Simulation summary

Within HSE, the chlorine–phosphorus complex (Cl(C)–P(C)) in 4H-carborundum (in its lowest form at each charge) (remark: a charge isn't stable at this strain; not checked against measurements) is found to have a transition level above the valence band top at -2% biaxial strain in the (001) plane (0/-1) of 3.009 eV.